Computed values

[PBEsol on HSE06 geometries] 4H-silicon carbide [P63mc], As_{Si}–Mg_{Si}, 4H structure, complex on a Si k-site and a second Si k-site, net charge 0, spin state S = 1/2, approximate point group C1: N↑ − N↓ summed over all As atoms = 0.00 electrons, N↑ − N↓ summed over all C atoms = 0.88 electrons, N↑ − N↓ summed over all Mg atoms = 0.04 electrons, N↑ − N↓ summed over all Si atoms = 0.07 electrons
[r2SCAN on HSE06 geometries] GaAs (gallium arsenide), B_{Ga}–Ga_{As}, net charge -1, electron spin 1/2, roughly Cs local symmetry: N↑ − N↓ summed over all As atoms = 0.41 electrons, N↑ − N↓ summed over all B atoms = 0.00 electrons, N↑ − N↓ summed over all Ga atoms = 0.60 electrons
[DD-PBE0 on HSE06 geometries] wurtzite GaN [P63mc], As on N's site next to Mn on Ga's site, charge +1, spin 3/2, about Cs symmetry: N↑ − N↓ summed over all As atoms = -0.16 electrons, N↑ − N↓ summed over all Ga atoms = 0.08 electrons, N↑ − N↓ summed over all Mn atoms = 3.10 electrons, N↑ − N↓ summed over all N atoms = -0.02 electrons
[DD-PBE0 on HSE06 geometries] α-quartz silica [P3221], As_{Si}–S_{O}, 0 charge state, S = 1/2, symmetry close to C1: N↑ − N↓ summed over all As atoms = 0.28 electrons, N↑ − N↓ summed over all O atoms = 0.26 electrons, N↑ − N↓ summed over all S atoms = 0.45 electrons, N↑ − N↓ summed over all Si atoms = 0.01 electrons